{"formula": "Cr3Si-type Nb3Si", "xc": "OFR2", "electronic density of states near the Fermi level (within about 0.4 eV) [states/eV per atom]": 1.085}
{"formula": "Sn3GeS4Se4", "case": "neutral Se vacancy defect (VSe) (site 1 of 4) in a sheet, supercell size: 36 atoms", "xc": "rev-vdW-DF2", "ionisation energy [eV]": 5.85}
{"formula": "NiAgAl3", "sg": "R3m", "case": "(11-20) surface plane, slab thickness = 7.1 Å", "xc": "PBEsol", "remark": "doubtful", "electronic density of states near the Fermi level (within about 0.2 eV) [states/eV per atom]": 0.512}
{"formula": "Li2AgBiCl6", "sg": "R3", "case": "neutral antisite Bi on the Li sublattice (BiLi) (site 2 of 2), supercell size: 30 atoms", "xc": "RS-DDH", "calculated widest band gap in the vicinity of the Fermi level [eV]": 3.752, "calculated HOMO-LUMO energy gap ΔEHL [eV]": 3.752}
{"formula": "gallium tantalate", "sg": "Pbcn", "xc": "HSE06", "calculated minimum direct energy gap [eV]": 4.715}
{"formula": "IrCo2NiGa4", "sg": "R-3m", "xc": "r²SCAN+rVV10", "net spin moment [μB/atom]": 0.27}
{"formula": "Ba2SrAu", "sg": "P4/mmm", "case": "La dopant on a Ba site (LaBa), 1 of 16 replaced", "xc": "r2SCAN", "electronic density of states near the Fermi level (within about 0.4 eV) [states/eV per atom]": 0.992}
{"formula": "Sr2Cu", "sg": "I4/mcm", "case": "(101) surface plane, slab thickness = 10.3 Å", "xc": "N12", "remark": "doubtful: it includes the strain energy of another functional's geometry", "specific surface energy [J/m²]": 0.45}
{"formula": "TiV2C2", "sg": "R-3m", "xc": "MACE-MPA-0 (machine-learned potential)", "Hill shear modulus [GPa]": 128.3, "VRH Young's modulus [GPa]": 331.1, "elastic constant C11 [GPa]": 455.1, "elastic constant C12 [GPa]": 133.0, "elastic constant C13 [GPa]": 172.1, "elastic constant C33 [GPa]": 512.1}
{"formula": "HfRuCoAl", "sg": "F-43m", "case": "(110) surface plane, slab thickness = 8.6 Å", "xc": "HSE06", "work function φ [eV]": 4.14}
{"formula": "rutile-type silica", "case": "Se dopant on a Si site (SeSi), 1 of 8 replaced", "xc": "r2SCAN", "lattice parameter a [Å]": 4.260, "cell length c [Å]": 2.730, "⟨d⟩ from the doped site to its 6 NNs [Å]": 1.962, "relative variation of the volume per atom [%]": 5.965}
{"formula": "Ti3In2", "case": "film, in (10-11) orientation,, roughly 8 Å in thickness, a {411} face of the cubic parent, outermost indium substituted with aluminum", "xc": "HSE06", "remark": "doubtful", "work function φ [eV]": 4.11}
{"formula": "Nd2O2S", "sg": "P-3m1", "case": "(10-11) surface, 6.0 Å film", "xc": "PBEsol", "work function φ [eV]": 1.75}
{"formula": "RhIn5", "sg": "Pmma", "xc": "HSE06", "electronic density of states near the Fermi level (within about 0.4 eV) [states/eV per atom]": 0.302}
{"formula": "TiNb2N3", "sg": "P-6m2", "case": "(11-20) surface plane, slab thickness = 5.8 Å", "xc": "PBEsol", "electronic density of states near the Fermi level (within about 0.2 eV) [states/eV per atom]": 0.597}
{"formula": "Ag2NiGaF8", "sg": "Cmmm", "case": "(010) surface plane, slab thickness = 7.4 Å", "xc": "r2SCAN", "net spin moment [μB/atom]": 0.08}
{"formula": "Na2PbGeSe4", "sg": "Cm", "case": "neutral Pb-on-Se antisite (site 2 of 3), 32-atom cell, from the pure elements", "xc": "LDA", "remark": "doubtful", "E_form [eV]": 2.16}
{"formula": "Hf5ZrFeSn2", "sg": "Amm2", "xc": "PET-OMat-S (machine-learned potential)", "bulk modulus [GPa]": 112}
{"formula": "Ag7AuGe2Sb", "sg": "Cm", "xc": "PET-OMAD-S (machine-learned potential)", "Hill shear modulus [GPa]": 19.05, "VRH Young's modulus [GPa]": 53.65, "Γ-point frequency of the computational cell's topmost phonon branch [cm-1]": 145.8, "VRH Poisson's ratio": 0.408, "speed of sound (longitudinal, polycrystalline) [km s⁻¹]": 3.423, "polycrystalline transverse sound velocity [km s⁻¹]": 1.348}
{"formula": "strontium metaantimonate", "sg": "C2/m", "xc": "PBEsol", "Hill shear modulus [GPa]": 44.87, "VRH Young's modulus [GPa]": 114.9, "VRH Poisson's ratio": 0.281, "speed of sound (longitudinal, polycrystalline) [km s⁻¹]": 5.311, "polycrystalline transverse sound velocity [km s⁻¹]": 2.933, "Debye temperature ΘD from the average sound velocity [K]": 393.6}
{"formula": "Sr2In3", "sg": "C2/m", "case": "Pb dopant on an In site (PbIn) (site 1 of 3), 1 of 18 replaced", "xc": "HSE06", "remark": "doubtful: it includes the strain energy of another functional's geometry", "substitution energy [eV]": -0.22}
{"formula": "Zr2BTe", "sg": "P63/mmc", "case": "neutral Te vacancy defect (VTe), 32 atoms per supercell, pure elements as reference", "xc": "MS-PBEl", "remark": "doubtful: it includes the strain energy of another functional's geometry", "E_form [eV]": 3.29}
{"formula": "ScZrZn2", "sg": "Fm-3m", "case": "(110) surface plane, slab thickness = 11.6 Å", "xc": "OFR2", "remark": "doubtful: it includes the strain energy of another functional's geometry", "specific surface energy [J/m²]": 1.55}
{"formula": "MgVGaO4", "sg": "Imma", "xc": "r2SCAN", "remark": "doubtful: the run may have ended in a false, metastable or unconverged electronic or spin state", "electronic density of states near the Fermi level (within about 0.4 eV) [states/eV per atom]": 0.269}
{"formula": "Hf2TaAu", "sg": "P4/mmm", "case": "(110) surface plane, slab thickness = 7.1 Å", "xc": "HSE06", "remark": "doubtful: it includes the strain energy of another functional's geometry", "specific surface energy [J/m²]": 1.96}
{"formula": "Mg5PbNb2Ir8", "sg": "P4/mmm", "case": "large pair separation", "xc": "HSE06", "remark": "doubtful: it includes the strain energy of another functional's geometry", "pair association energy (negative favors association) [eV]": 0.845}
{"formula": "Ag4Cu", "sg": "Cmcm", "xc": "r2SCAN", "average volume per atom [Å³/atom]": 16.2}
{"formula": "CsRbCdSnTe4", "sg": "I222", "xc": "LDA", "calculated bandgap energy [eV]": 0.86}
{"formula": "TiV2", "sg": "I4/mmm", "case": "(110) surface, 6.4 Å film", "xc": "HSE06", "calculated bandgap energy [eV]": 0.00}
{"formula": "Mn3Zn2Ga2", "sg": "C2/m", "case": "(100) surface plane, slab thickness = 9.0 Å", "xc": "r2SCAN", "net spin moment [μB/atom]": 1.40}
{"formula": "CdHgMg4S4Se2", "sg": "Pm", "xc": "HSE06", "electron effective mass m* [m_e]": 0.19}
{"formula": "BaMg2Bi2", "sg": "I4/mmm", "case": "(101) surface plane, slab thickness = 13.2 Å", "xc": "HSE06", "mean nearest-neighbour distance [Å]": 3.049, "extent of the slab's atomic coordinates along the surface normal [Å]": 12.27, "minimum nearest-neighbour distance [Å]": 2.822}